DFT results

r2SCAN+rVV10 run on SbB3N3F3 (P1) finished: computed VBM–CBM gap = 3.5 eV
DFT-r2SCAN run on Bi3YO6 (I-42m) finished: computed VBM–CBM gap = 2.8 eV